{"formula": "α-Al2O3(0001) (hydroxylated, bridging OH: 15.3 nm⁻²)", "case": "band of the Mo-O stretch of O bonded to Al and Mo (one mode per cell) at the reacting site before the step O-MoF5* + H2O → O-MoF4(OH)* + HF (earlier: MoF6 binds at O-H and loses F as HF), 1.4 nm² per periodic cell", "xc": "rev-vdW-DF2", "remark": "not checked against measurements", "IR intensity per cell with the field normal to the surface [km/mol]": 140}
{"formula": "Si(100)-2×1 saturated with one OH and one H per dimer (OH groups aligned on one side of the row)", "case": "band of the antisymmetric Mo-O stretch of O bonded to Mo (one mode per cell) at the reacting site after the step O-H* + MoO2Cl2 → O-MoO2Cl* + HCl, 1.2 nm² per periodic cell", "xc": "r2SCAN+rVV10", "remark": "not checked against measurements; this method's intensities are noisy on Si and Ge, and weak ones by twofold or more; the product may have lower forms", "IR intensity per cell with the field normal to the surface [km/mol]": 87}
{"formula": "α-cristobalite SiO2(101) with 4.9 single silanols per nm²", "case": "band of the Si-O stretch of OH bonded to Si (mixed with the motion of the slab's own bonds; one mode per cell) at the reacting site after the step O-H* + RuCp2 → O-Ru(C5H5)* + CpH, 1.6 nm² cell", "xc": "rev-vdW-DF2", "remark": "not checked against measurements; the product may have lower forms", "IR intensity per cell with the field normal to the surface [km/mol]": 43}
{"formula": "β-Si3N4(0001) with 6.0 NH2 and 6.0 NH per nm²", "case": "band of the rock of NH2 bonded to Si (the higher in wavenumber of 2 such; 4 modes per cell) at the reacting site after the step N-H* + MoCl5 → N-MoCl4* + HCl, 1.5 nm² cell", "xc": "r2SCAN+rVV10", "remark": "not checked against measurements; the product may have lower forms", "IR intensity per cell with the field normal to the surface [km/mol]": 24}
{"formula": "hydroxylated monoclinic HfO2(-111) slab carrying 2.3 bridging and 2.3 terminal OH groups per square nanometer", "case": "band of the bend of OH bonded to Hf (one mode per cell) at the reacting site before the step O-H* + Hf(OMe)4 → O-Hf(OMe)3* + MeOH, 1.3 nm² per periodic cell", "xc": "DFT-PBEsol", "remark": "not checked against measurements", "IR intensity per cell with the field normal to the surface [km/mol]": 16}
{"formula": "Ge(100)-2×1 saturated with one OH and one H per dimer (OH groups aligned on one side of the row)", "case": "band of the twist of CH2 bonded to C and N (mixed with the wag of CH2 bonded to C and N; the higher in wavenumber of 2 such; one mode per cell) at the reacting site after the step O-H* + Hf(NEtMe)4 → O-Hf(NEtMe)3* + HNEtMe, 1.3 nm² per periodic cell", "xc": "DFT-PBEsol", "remark": "not checked against measurements; the product may have lower forms; rough, from few k-points", "in-plane IR intensity per cell (x + y) [km/mol]": 2.1}